Calculated properties

Al1 In1 O3 (Cm, monoclinic) by DFT (PBE) => density ρ 5.439 g/cm^3, average nearest-neighbor distance ⟨dNN⟩ 1.912 Å, lattice parameter a 12.30 Å, b-axis lattice constant 3.179 Å, lattice parameter c 5.968 Å, β (conventional cell) 96.87 deg
baddeleyite-type TiO2 (P21/c), (010) surface, 4.9 Å film by RPBE (remark: doubtful: it includes the strain energy of another functional's geometry) => surface energy σ 1.3 J/m^2 [expt.: TiO2 (rutile, P42/mnm): mean surface energy 2.2 J/m² (anhydrous surface)]
ordered In0.5Ga1.5O3 (R3, rhombohedral), neutral vacancy on the In sublattice (V_In), supercell size: 40 atoms by DFT (PBE) => total spin moment ms of the cell 3 Bohr magnetons, maximum local spin moment 0.452 Bohr magnetons
CuPt-ordered InGaAs2 (R3m), (11-20) surface, 6.3 Å film by DFT (PBE) => surface energy σ 0.5 J/m^2
Cd1 Hf4 Pt1, (100)-oriented film, approximately 12 Å in thickness, {001}-oriented in the parent tetragonal frame, zirconium in place of the outermost hafnium by DFT (r2SCAN) => theoretical energy gap 0.0 eV
O2 Si1 (Cc, monoclinic), (0 1 0) face, d_slab = 8.8 Å by SevenNet-0 (machine-learned potential) => surface energy σ 1.7 J/m^2 [expt.: O2 Si1 (amorphous): mean surface energy 0.259 J/m² (296 K, surface in air, HF solution calorimetry)]
La2 O1 S2 (Pnma, orthorhombic) by SevenNet-l3i5 (machine-learned potential) => average volume per atom 23 Å³ per atom
NbWSe4 (Cm), sheet, 2 layers by rev-vdW-DF2 => average DOS within approximately ±0.2 eV of the Fermi level 0.568 states/eV per atom
ferroelectric LiNbO3 (R3c), Ti substituting for Nb, 1 in 8 by TPSS => total spin moment ms of the cell 1 Bohr magnetons, maximum local spin moment 0.150 Bohr magnetons
Nb1 Ta5 W6 (Cm, monoclinic) by PET-OMat-S (machine-learned potential) => compression modulus 233 GPa
Hf3TaNb2N6 (P3m1), S substituting for N (site 1 of 6), 5.56% S by DFT (r2SCAN) => lattice parameter a 3.064 Å, lattice parameter c 16.80 Å, average nearest-neighbor distance at the 6-coordinate dopant site 2.396 Å, volumetric strain based on volume per atom 2.529 %
ordered Sn0.5Si0.5O2 (C222_1, orthorhombic), Bi at the Sn position (Bi_Sn), 1 out of 4 by DFT (PBEsol) => lattice parameter a 7.295 Å, b-axis lattice constant 7.131 Å, lattice parameter c 7.688 Å, average nearest-neighbor distance at the 4-coordinate dopant site 2.117 Å, volumetric strain based on volume per atom 2.508 %